Computed values

When an O atom (bonded to 1 In and 3 Zn; 3.17 Å from the defect) at an O vacancy holding one H (charge +1; as H on metal; the missing O was bonded to 2 In and 1 Ga; nearest metals Ga at 1.9 Å, In at 2.3 Å, In at 2.6 Å, Zn at 2.8 Å and In at 3.1 Å) in InGaZnO4 quenched into the amorphous state at 270 K ps⁻¹ is calculated with DFT-r2SCAN (remark: not checked against measurements; a learned potential made the glass; without the cell's charged background, about 0.2 eV higher per unit of positive charge; with the core hole its sign may differ), the initial-state O 1s binding-energy shift (relative to its element's mean in the defect-free film) is -0.06 eV and the initial-state O 1s binding-energy shift (relative to the same atom without the defect) is 0.09 eV. When the (332) surface of metallic lead (#225) (non-reconstructed, misoriented from the (111) plane) is calculated with RPBE on rescaled PBEsol geometries (remark: not checked against measurements), the surface energy is 0.22 J/m². Experiment gives Pb (Fm-3m) a mean surface energy of 0.56 J/m² (generally measured just below the melting point). When an N atom (bonded to H and 2 C) of gaseous imidazole (isolated molecule) is calculated with HSE06 ΔSCF on r2SCAN+rVV10 geometries, the core-level N 1s binding energy (from the vacuum level, calibrated to one measured line) is 406.76 eV and the core-level N 1s binding-energy shift (relative to N bonded to 3 H in gaseous NH3) is 1.24 eV. When Si-site Ti at the Si-core 90° partial (Shockley type, basal plane) in carborundum (#186) (4H polytype, Burgers vector 1/3⟨1-100⟩, line along ⟨11-20⟩, glide plane (0001), core structure: glide set, with the double-period reconstruction, one defect per 12.3 Å of line) is calculated with dielectric-dependent r2SCAN hybrid on r2SCAN geometries (remark: the same calculation in r2SCAN missed its lab check in Si), the binding energy to the dislocation (positive if they attract, charge 0) is 0.89 eV. When a C atom (in C2H5; bonded to 2 H and C, and to Rh of the surface) of the adsorbed product of the step ZnEt2 → ZnEt* + Et* on clean Rh(111) surface (adsorbed at a surface density of 1.01 × 10¹⁴ per cm²) is calculated with r2SCAN ΔSCF on r2SCAN+rVV10 geometries (remark: not checked against measurements; the product may have lower forms), the core-level C 1s binding-energy shift (relative to C bonded to 3 H and C in gaseous ZnEt2, after adding the adsorbate-free surface's work function) is -2.30 eV, the initial-state part of the C 1s shift (relative to C bonded to 3 H and C in gaseous ZnEt2, after adding the adsorbate-free surface's work function) is 1.24 eV and the final-state (screening) part of the C 1s shift (relative to C bonded to 3 H and C in gaseous ZnEt2, after adding the adsorbate-free surface's work function) is -3.54 eV. We ran r2SCAN ΔSCF on r2SCAN+rVV10 geometries on a Xe atom (bonded to Ir of the surface) of reacted XeF2 (split into Xe (on Ir) and 2 × F (on Ir)) on Ir(111)-(2×2) with 0.25 ML of O in fcc sites (adsorbed at a surface density of 0.98 × 10¹⁴ per cm²) (remark: not checked against measurements; other products may be lower) and found that its core-level Xe 3d5/2 binding-energy shift (relative to Xe bonded to 2 F in gaseous XeF2, after adding the adsorbate-free surface's work function) is -4.60 eV, its initial-state part of the Xe 3d5/2 shift (relative to Xe bonded to 2 F in gaseous XeF2, after adding the adsorbate-free surface's work function) is -2.14 eV and its final-state (screening) part of the Xe 3d5/2 shift (relative to Xe bonded to 2 F in gaseous XeF2, after adding the adsorbate-free surface's work function) is -2.46 eV. When the band of the antisymmetric C-H stretch of CH3 bonded to N (4 modes per cell) at the reacting site after the step SiMe3(NMe2) → SiMe3* + NMe2* on bare AlN(10-10) (0.9 nm² surface cell) is calculated with DFT-PBEsol (remark: not checked against measurements; the product may have lower forms; rough, from few k-points), the infrared intensity (per cell, summed over both in-plane directions) is 350 km/mol. When the gas-phase dissociative electron attachment e⁻ + tBu-amd → (CH3)2CNC(CH3)NC(CH3)3⁻ + CH3 (parent molecule: the neutral radical of the N,N'-di-tert-butylacetamidinato ligand) is calculated with B2GP-PLYP-D3(BJ)//ωB97X-D3(BJ) (remark: not checked against measurements), the thermochemical threshold energy at 0 K is 0.80 eV. When an N vacancy in a stack of amorphous HfO2 and amorphous SiO2 between TiN(001) electrodes with 1.7 more O per nm² (4.2 Å inside the electrode from interface 1 (with the amorphous HfO2), at a site bonded to 6 Ti, 8.6×10¹³ per cm²) is calculated with DFT-r2SCAN (remark: one site in one model; not checked against measurements), the formation energy at the electrode's Fermi level (against N2 molecules) is 2.94 eV. We ran r2SCAN+rVV10 on t-Hf0.5Zr0.5O2:Ba (P42/nmc) with 3.12% Ba on the cation sublattice and 1.56% charge-compensating V_O on the O sublattice (epitaxially strained to the (001) plane of the polar phase at -1% biaxial strain, in its own lowest-energy orientation, single Zr16Hf15BaO63 SQS) (remark: the tetragonal cell is distorted, and is tetragonal only on average) and found that its effective coordination number of O is 3.3 and its mean bond length of O is 2.142 Å. When a wurtzite AlN(0001) capacitor with Mo-terminated MoN(0001) electrodes under short-circuit boundary conditions (8 cation layers, NiAs-type MoN pseudomorphic to the film, single ferroelectric domain, abrupt junctions) is calculated with PBEsol on r2SCAN+rVV10 geometries (remark: not checked against measurements), the out-of-plane electric field in the film (negative if it opposes the polarization) is 3.6 MV/cm. We ran HSE06 ΔSCF on r2SCAN+rVV10 geometries on a C atom (in C5H13AlO; bonded to H, O and 2 C) of reacted AlMe2(OiPr) (inserted into a surface Si-Si bond) on hydrogen-passivated Si(100)-2×1 surface with a single H on every dimer atom (adsorbed at a surface density of 0.85 × 10¹⁴ per cm²) (remark: not checked against measurements; other products may be lower; less sure, as electrons probably drifted into a level that the hole pulls down) and found that its core-level C 1s binding-energy shift (relative to C bonded to H, O and 2 C in gaseous AlMe2(OiPr)) is -0.04 eV. When an O vacancy with added H and F near the interface of amorphous Al2O3 on amorphous InGaZnO4 (6.4 Å into the amorphous InGaZnO4 from interface 1) is calculated with HISS (remark: one site in one model; not checked against measurements), the binding energy (positive if bound) relative to a free H atom and a free F atom (Fermi level at the CBM of amorphous InGaZnO4) is 7.03 eV. When a silicon interstitial (Si_{i}) in 2H-molybdenum(IV) telluride (#194) is calculated with DFT-HSE06 (remark: a lower state may be missing; this method missed its lab check), the only stable charge is 0.00 e. We ran ωB97M-V//PBE0-D3(BJ) on the gas-phase reaction Sn(OH)4 → Sn(OH)3 + OH (remark: not checked against measurements) and found that its bond dissociation enthalpy at 298 K is 368.4 kJ/mol, its Gibbs energy of reaction at 298 K and 1 bar is 319 kJ/mol, its Gibbs energy of reaction at 500 K and 1 bar is 287 kJ/mol and its Gibbs energy of reaction at 700 K and 1 bar is 256 kJ/mol. When Co/Si-terminated CoSi(100) with adsorbed SiCl2CH2CHCH2 is calculated with rev-vdW-DF2, the net Bader charge on the adsorbate is -0.24 e, the work function change on adsorption (one adsorbate per 1.17 nm²) is 0.34 eV and the highest harmonic wavenumber of the adsorbate is 3071 cm-1. When tetragonal Hf0.5Zr0.5O2:La,Ta (P42/nmc, 3.12% La and 3.12% Ta relative to all cations) (0 GPa, Hf15Zr15LaTaO64 quasirandom supercell, single configuration) is calculated with DFT-PBEsol (remark: the same calculation in r2SCAN+rVV10 missed its lab check; functionals disagree widely), the mean static permittivity (at fixed strain) is 70.3, the lowest principal static permittivity (at fixed strain) is 20.1, the middle principal static permittivity (at fixed strain) is 86.9 and the highest principal static permittivity (at fixed strain) is 103.9. When silicon adatom on a free-standing trigonal-prismatic (2H) MoS2 monolayer is calculated with DFT-HSE06 (remark: such sites, shapes and spins missed their lab check), the height of the Si atom above the sheet's outer atomic plane (charge +1) is 1.67 Å, the Bader charge of the Si atom (charge +1) is 0.95 e, the net spin moment (charge 0) is 2 μB, the distance from the Si atom to its nearest neighbour, S (charge 0) is 2.17 Å, the height of the Si atom above the sheet's outer atomic plane (charge 0) is 2.18 Å and the Bader charge of the Si atom (charge 0) is 0.55 e. When polar orthorhombic (Pca21) HfO2 with Sn on 6.25% of the cation sites (stress-free, one quasi-random Hf30Sn2O64 cell) is calculated with r2SCAN+rVV10, the density is 10.366 g/cm³ and the effective polar phonon frequency is 310 cm-1. When a carbon interstitial (C_{i}) in zinc blende Ge0.5Si0.5 is calculated with r2SCAN with HSE06 band edges (remark: a lower state may be missing; such peaks were too low in GaN), the emission peak if radiative (electron capture at charge +1) is 0.60 eV. We ran binary-encounter-Bethe (BEB) theory on Hartree-Fock orbitals with an ωB97M-V threshold on gaseous YS (name: yttrium monosulfide) (remark: not checked against measurements; Hartree-Fock's electronic state may differ from DFT's) and found that its peak total electron-impact ionization cross section is 11.3 Å² and its electron energy at the peak of the ionization cross section is 46 eV. We ran rev-vdW-DF2//r2SCAN+rVV10 on the reaction O-H* + AlMe2(OiPr) → O-AlMe(OiPr)* + CH4 (AlMe2(OiPr) = isopropoxodimethylaluminium) at a full inhibitor layer of (dimethylamino)trimethylsilane (bound by SiMe3(NMe2) + H* → SiC3H9* + C2H7N; 2.8 per nm²), less one molecule per cell, on a-SiO2 (4.1 OH/nm²) (surface cell area 1.45 nm²) (remark: not checked against measurements; one patch of a glass that a learned potential made; the slab has a lower form) and found that its reaction energy (from the separated reactants to the adsorbed products) is -1.89 eV. When the surface reaction HCO* → CO* + H* on the Si-terminated IrSi(011) surface (axes b < a < c) is calculated with harmonic transition-state theory on RPBE//rev-vdW-DF2, the log10 of the forward rate constant in s⁻¹ (200 °C) is 5.3, the log10 of the forward rate constant in s⁻¹ (300 °C) is 6.8, the log10 of the forward rate constant in s⁻¹ (400 °C) is 7.9 and the log10 of the backward rate constant in s⁻¹ (300 °C, per site at unit coverages) is 3.6. We ran LDA on rescaled PBEsol geometries on the (221) surface of scandium trialuminide (L12 structure, unreconstructed, vicinal to (111), second lowest-energy edge termination in PBEsol at midway chemical potentials, whose least coordinated atom is Al with 7 neighbours, with 0.33 fewer Sc atoms per period than the crystal and its terraces would have) (remark: not checked against measurements) and found that its surface energy (chemical potentials midway between the pure elements' limits) is 1.63 J/m².